Hg2Mg in I4/mmm, no. 139, r2SCAN structure; DFT (r2SCAN); product ρλ of resistivity and mean free path (constant mean free path, along a) 11.6 ×10⁻¹⁶ Ω m²; product ρλ of resistivity and mean free path (constant mean free path, along c) 17.5 ×10⁻¹⁶ Ω m²; product ρλ of resistivity and mean free path (constant mean free path, from the conductivity's mean over directions) 13.1 ×10⁻¹⁶ Ω m²
body-centered cubic W; DFT (PBEsol) (remark: not checked against measurements); product ρλ of resistivity and mean free path (constant mean free path) 7.87 ×10⁻¹⁶ Ω m²
PtLi2 in P6/mmm, no. 191; LAK (remark: not checked against measurements; the lattice has imaginary phonons at 295 K in one or more functionals); product ρλ of resistivity and mean free path (constant mean free path, along a) 28.2 ×10⁻¹⁶ Ω m²; product ρλ of resistivity and mean free path (constant mean free path, along c) 6.60 ×10⁻¹⁶ Ω m²; product ρλ of resistivity and mean free path (constant mean free path, averaged over directions) 13.5 ×10⁻¹⁶ Ω m²
Be12Co in I4/mmm, no. 139, r2SCAN structure; DFT (r2SCAN); product ρλ of resistivity and mean free path (constant mean free path, along a) 20.5 ×10⁻¹⁶ Ω m²; product ρλ of resistivity and mean free path (constant mean free path, along c) 18.5 ×10⁻¹⁶ Ω m²; product ρλ of resistivity and mean free path (constant mean free path, from the conductivity's mean over directions) 19.8 ×10⁻¹⁶ Ω m²